DFT results

CCSD(T)//ωB97X-D3(BJ) predicts that the gas-phase dissociative electron attachment e⁻ + pyrazine → C4H3N2 (SMILES [c]1cnccn1) + H⁻ (remark: not checked against measurements) has a thermochemical threshold at 0 K of 3.87 eV. r²SCAN+rVV10 gives a cluster of 5 Mg atoms on the clean (100) surface of distorted cubic TaN (putative global minimum, unreacted with the surface) (remark: this method missed its lab check; a larger cell may hold a lower, longer shape; the slab's magnetism may be an artefact; a soft, vacancy-free slab, unlike the real crystal) an energy released per atom when isolated adatoms aggregate into the cluster (positive if exothermic) of 0.43 eV, a formation energy per atom with respect to bulk metal of 0.05 eV, an average binding energy per atom of the supported cluster, free-atom reference (positive = bound) of 1.76 eV and an E_3 + E_2 − E_N (adsorbed clusters, N the total number of atoms) of 0.36 eV. r²SCAN with semicore states gives an In atom (bonded to 6 O at 2.09 to 2.30 Å) in amorphous In-Ga-Zn oxide (In:Ga:Zn = 2:2:1) (defect-free, quenched sample 3) (remark: such values missed their lab check, which had only other elements; a learned potential made the glass) a ¹¹⁵In NQCC (C_Q) of -151 MHz. LC-ωPBE-D3(BJ)/SMD//B3LYP-D4 gives the aqueous scission of the germanium–oxygen bond in Ge(OH)2F-OGe(OH)3 (a molecular model for GeO2) by HF in the presence of H3O⁺ (explicit solvation by 3 extra waters, 1 molar etchant in preassociated form, associative channel) (remark: this method missed its lab check) a ΔG of the reactant complex vs. separated reactants (25 °C) of 17.8 kJ mol⁻¹, a ΔG_TS1 relative to the sum of the isolated reactants (Ge–F bond making, T = 25 °C) of 30.6 kJ mol⁻¹, a relative free energy ΔG of the adduct IM1 at 25 °C (separated reactants taken as zero) of 11.9 kJ mol⁻¹, a Gibbs free energy of the second transition state (H transfer) relative to the separated reactants at 25 °C of 9.8 kJ mol⁻¹, a G_rel of intermediate 2 (adduct, 25 °C, reference: reactants at infinite separation) of 10.3 kJ mol⁻¹ and a relative Gibbs energy of the post-reaction complex (25 °C, separated reactants as zero) of 1.9 kJ mol⁻¹. r²SCAN gives a Ga dangling bond (backed by two As and one O) with added F near the interface of Al2O3 on cation-terminated In0.5Ga0.5As(001) (0.4 Å into In0.5Ga0.5As from interface 1 (cation-terminated top (001) face of In0.5Ga0.5As, in contact with Al2O3)) (remark: one site in one model; shallow levels aren't counted; a lower structure may be missing) a sole stable charge state within the In0.5Ga0.5As band gap of 0.00 e. HSE06 (relaxed in HSE06) predicts that chlorine substituting for oxygen in amorphous InGaZnO4 with a low density of 4.75 g/cm³ (E_F at CBM, vs. ½Cl2 and ½O2, original O-site coordination: 1 Zn (2.06 Å) + 2 In (2.07, 2.09 Å)) (remark: a learned potential made the glass; not checked against measurements; one site in one model) has an E_f (q = +1) of 0.91 eV. PBE0-D3(BJ) gives gaseous AlMe2Cl a d_Al-C (central atom-ligand bond) of 1.941 angstrom, a d_Al-Cl (central atom-ligand bond) of 2.114 angstrom, a partial charge on the central Al from IAO population analysis of 1.14 e and a net atomic charge of the central aluminum atom by Bader partitioning of 2.31 e. transition-state theory on ωB97M-V//r²SCAN+rVV10 gives tetrakis(tert-butoxo)hafnium adsorbed on a full inhibitor layer of acetylacetone (enol) (bound by Hacac + NH2* → C5H7O2* + NH3; 3.4 per nm²), less one molecule per cell, on amorphous Si3N4 with 4.3 NH2 and 4.3 NH per nm² (1.16 nm² cell, gas at 10 Pa) (remark: not checked against measurements; crowded by its periodic images; one patch of a glass that a learned potential made; the slab has a lower form; with estimated vibrations) a log10 θ_eq of the intact molecule at 250 °C, neglecting reactions of -5.0.